compound	space group	case	method	V/N [Å3/atom]
Ag-Au-In compound Ag$_{5}$AuIn$_{2}$	#21	uniaxial strain ε = -0.8% along [010]	PBEsol	18